crystal; symmetry; system; method; remark; result
amorphous In-Ga-Zn oxide (In:Ga:Zn = 4:1:1); -; "O atom (bonded to 3 In and 1 Ga; 3.72 Å from the defect) at interstitial H (charge -1; as a hydroxyl; nearest metals In at 2.6 Å, In at 2.7 Å, In at 2.8 Å, Zn at 3.2 Å and In at 3.2 Å)"; LAK on r2SCAN geometries; "such values missed their lab check; a learned potential made the glass; it may ionize in a larger cell; metals trap two of the electrons, and in HSE06 such forms are almost never as stable as charge +1"; ¹⁷O QCC (C_Q) 1.81 MHz
bare CoSi2(111), ending in a Si-Co-Si trilayer; -; ordered monolayer of the carboxylic acid C13H26O2 (R-COOH → RCOO* + ½ H2, R = dodecyl); rev-vdW-DF2; "not checked against measurements; a small difference, which magnifies errors; at one density or more, includes a rearrangement of the surface"; differential reaction energy per molecule from 4.10 to 5.47 molecules/nm² (negative = favorable) 1.4 eV
GaN(0001), with three Cl for every four top Ga atoms; -; reaction Ga(OiPr)* + Cl* + iPrOH(g) → Ga(OiPr)2* + HCl(g) at a top Ga atom (originally bonded to 3 N and 2 Cl), 1.05 nm² cell; rev-vdW-DF2//r2SCAN+rVV10; "not checked against measurements; a state may be metastable; the polar slab has an unscreened field"; ΔE_rxn for the ligand-uptake step 0.83 eV
an extra Hf atom in amorphous W50Si20N30; -; relaxed from the largest voids, mean over sites; PBEsol on r2SCAN geometries; "the same calculation in r2SCAN missed its lab check; a learned potential made the glass; other atoms move most in some hops; some hops end in hardly any well; the glass settled further at some sites; some hops don't start from their lowest state; single hops understate the barrier to diffusion"; "energy barrier of the most facile single hop 1.79 eV; solution energy at the easiest hop's saddle against bulk Hf -0.07 eV"
gaseous TiBr3; -; name: titanium tribromide; binary-encounter-Bethe (BEB) theory on G0W0 levels//ωB97X-D3(BJ); not checked against measurements; "total ionization cross section at an incident electron energy of 10 eV 0.0163 Å²; total ionization cross section at an incident electron energy of 12 eV 0.531 Å²; total ionization cross section at an incident electron energy of 15 eV 3.53 Å²; total ionization cross section at an incident electron energy of 20 eV 7.71 Å²; total ionization cross section at an incident electron energy of 30 eV 12.6 Å²; total ionization cross section at an incident electron energy of 50 eV 15.7 Å²"
amorphous Si40O70 (SiOₓ, x = 1.75); -; one NH3 molecule, at one cell's bottleneck, in a ring of 7 Si and 7 O atoms, centred 1.78 Å from the nearest atom of the undisturbed glass, closest contact N to Si 1.93 Å; r2SCAN+rVV10; the glass is a bond-switching model; "site-to-site jump distance across the barrier 3.0 angstrom; maximum net displacement of a glass atom in the jump over the barrier 0.5 angstrom; barrier height of that single hop above the higher of its two minima, at coarser numerical settings 0.47 eV; single-hop migration barrier from the deeper site (coarser settings) 0.76 eV"
hydrogen interstitial (H_i) in amorphous Ga-Zn oxide with Ga:Zn = 1:1; -; realization no. 4 of the 162-atom cell; HSE06 (relaxed in HSE06) + transition-state theory with r2SCAN prefactors; "a learned potential made the glass; the activation energy is too high, to judge by measurements; the highest saddle's energy is only estimated"; "log10 of the defect diffusivity in cm²/s, charge +1, 100 °C -16.3; log10 of the defect diffusivity in cm²/s, charge +1, 200 °C -13.1; log10 of the defect diffusivity in cm²/s, charge +1, 300 °C -11.1; log10 of the defect diffusivity in cm²/s, charge +1, 400 °C -9.7"
Si(110), with one F on each top Si atom; -; etch step (*Si)(*SiF)2SiF + H2O(g) → (*Si)(*SiF)2Si(OH) + HF(g) (H2O replacing F), 1.25 nm² cell; HSE06-D3(BJ)//r2SCAN+rVV10 with a ωB97M-V cluster correction; r2SCAN+rVV10 missed its lab check on barriers; "intrinsic activation barrier (referenced to the adsorbed reactants) 1.21 eV; transition-state energy relative to the separated reactants 0.86 eV; E_a,rev (from adsorbed products) 0.38 eV"
GaP (F-43m) with S replacing 3.12% of the P atoms (7.7×10²⁰ cm⁻³); -; periodic charge-neutral doping, pristine r2SCAN lattice constants, SOC not included; LAK on r2SCAN geometries; not checked against measurements; number of free electrons donated by each dopant atom 1
α-quartz silica; #154; pair made of a C substitutional on O and a F substitutional on O, N↑ − N↓ equivalent to 1 μB at q = +2 and 0 μB at q = +1, higher-lying local minimum at q = +1; DD-r2SCAN; "one charge is never the lowest (negative U); a lower electronic state was found; the pair isn't bound at some charges; such values missed their lab check"; "lattice relaxation energy in charge state +2, starting from the relaxed structure of charge state +1 2.31 eV; lattice relaxation energy in charge state +1, starting from the relaxed structure of charge state +2 2.58 eV"
(100)-oriented β-ZrF4 surface; -; ligand transfer F* + CH3COCl → Cl* + CH3COF, which hands Cl to a top Zr atom (originally bonded to 6 F), 1.54 nm² supercell; transition-state theory on RPBE//r2SCAN+rVV10; "r2SCAN+rVV10 missed its lab check on barriers; a higher saddle may lie on the way; a lower path may exist"; "log10 r (r in s⁻¹ per free site) from the gas phase at 1 Torr, 150 °C -9.6; log10 r (r in s⁻¹ per free site) from the gas phase at 1 Torr, 250 °C -7.7; log10 r (r in s⁻¹ per free site) from the gas phase at 1 Torr, 350 °C -6.4"
near-interface Ge vacancy in HfO2/Ge(001); -; on the Ge side, 1.8 Å from interface 1 (HfO2 on the top (001) face of Ge), site with 4 Ge nearest neighbors; r2SCAN; "one site in one model; the defect moves or rebonds away from this site; includes a wider rearrangement of the stack; the same calculation in HSE06 missed its lab check"; U_eff (q = +3) 0.12 eV
short-circuited Cu/PbZr0.5Ti0.5O3/Cu heterostructure (tetragonal P4mm film, all layers (001)-oriented); -; 16 cation planes thick, ending in (Zr,Ti)O2 below and PbO above, ordered alloy, fcc Cu strained to fit the film, single domain, at the top electrode; LDA on r2SCAN+rVV10 geometries; "the same calculation in r2SCAN+rVV10 missed its lab check; an interface reacted; a band edge may be pinned at the Fermi level; includes any change in the interface's bonding"; Δφ_Bn on switching P from pointing toward the electrode to pointing away from it 0.10 eV
Sn(NMe2)4 adsorbed on bare rutile TiO2(110); -; coverage 0.87 per nm², reacted: split into SnC6H18N3 (on O and Ti) and C2H6N (on Ti), 1 Sn-N bond opened; rev-vdW-DF2//r2SCAN+rVV10; "not checked against measurements; depends on the slab's thickness; other products may be lower"; reactive adsorption energy from the gas (negative if exothermic) -2.77 eV
Rh; Fm-3m; free-standing 1.67 nm diameter [110] nanowire, 43 atoms per repeat; PBEsol on rescaled r2SCAN geometries; functionals differ widely on its moments; density of states at the Fermi level 1.62 states/(eV atom)
cubic OsAl; #221; Mn substitutional on Os; RPBE on r2SCAN geometries; not checked against measurements; solution energy of Mn relative to bulk Mn and bulk Os -0.06 eV
amorphous In-Ga-Zn-O (In:Ga:Zn = 2:1:2); -; "Zn atom (bonded to 4 O; 2.90 Å from the defect) at an O vacancy holding one H (charge +1; as H on metal; the missing O was bonded to 2 In and 1 Zn; nearest metals In at 2.0 Å, Zn at 2.1 Å, In at 2.1 Å, Zn at 2.9 Å and Ga at 3.6 Å)"; r2SCAN; "not checked against measurements; a learned potential made the glass; without the cell's charged background, about 0.2 eV higher per unit of positive charge; with the core hole its sign may differ"; "ΔE_B(Zn 1s, initial state) with respect to the pristine-film Zn average 0.19 eV; change in the atom's initial-state Zn 1s binding energy on introducing the defect 0.21 eV"
tetragonal zirconium silicate (ZrSiO4); #141; pair made of a La substitutional on Zr and an Y substitutional on Zr, charge 0, spin 1, about C1 symmetry, nucleus: O with 1 Si at 1.60 Å, 1 Y at 2.29 Å and 1 La at 2.40 Å, 5.61 Å from the atom with the most spin; HSE06; the defect's images may have set the spin's place; local p-channel spin population (PAW-sphere projection) 0.309 electrons
R3m InGaZnO4 with Ti substituted for 4% of the In atoms (4.9×10²⁰ cm⁻³); -; Ga/Zn layer-ordered crystal, periodic neutral dopants, pristine r2SCAN cell, no SOC; r2SCAN; not checked against measurements; "average energy of the next-to-lowest Ti d-derived level within the conduction band, referenced to the valence-band maximum 4.96 eV; bottom of the second-lowest Ti d level in the conduction band above the valence band edge 4.63 eV; second-lowest Ti d CB-level top, E − E_VBM 5.22 eV; occupation of the second Ti d level from the bottom within the conduction band 0.0 %; share on Ti of the second-lowest Ti d level in the conduction band 37 %"
SiH2CH3 adsorbed on Ni-terminated δ-Ni2Si(100) (axes b < a < c) precovered with 22.9 Ni per nm²; -; supercell area of 1.05 nm²; rev-vdW-DF2; -; "adsorbate net charge from Bader charge analysis 0.22 e; adsorption-induced work function change -0.20 eV; highest adsorbate normal-mode frequency (harmonic approximation) 3021 1/cm"
the gas-phase abstraction Sc(N(CH3)2)3 + H → Sc(CH3NCH2)(N(CH3)2)2 + H2; -; -; PW6B95-D3(BJ)//ωB97X-D3(BJ); the same calculation in ωB97M-V missed its lab check on transition metals' reaction enthalpies; H(products) − H(reactants) at 298 K -99.8 kJ/mol
gas-phase protolysis Hf(N(CH3)2)4 + N2H4 → Hf(N(CH3)2)3(NH2NH) + HN(CH3)2; -; -; r2SCAN-D4//ωB97X-D3(BJ); the same calculation in ωB97M-V missed its lab check on transition metals' reaction enthalpies; H(products) − H(reactants) at 298 K -27.6 kJ/mol
Ti–O bond cleavage by HF in the titanium silicate cluster model TiF3-OSi(OH)3 in aqueous solution; -; 3 additional explicit water molecules, 1 M etchant, pathway in which the metal first binds the incoming group; LC-ωPBE-D3(BJ)/SMD//B3LYP-D4; "this method missed its lab check; in ωB97M-V/SMD it lies below a neighboring minimum, so is no barrier from that side; includes the metal's uptake of water; the metal may hold too few waters; forms with a further bridge, which can be much lower, were left out"; Gibbs free energy change from the isolated reactants to the second transition state (hydrogen transfer) at 25 °C -33.7 kJ/mol
Pca2₁ Hf0.5Zr0.5O2 with Mg on 6.25% and Ta on 12.5% of the cation sites; -; stress-free, single Hf13Zr13Ta4Mg2O64 special quasirandom structure, collective polarization reversal through the nonpolar tetragonal intermediate; HSE06 on r2SCAN+rVV10 geometries; the tetragonal structure is distorted; computed electronic band gap (at the transition state) 5.20 eV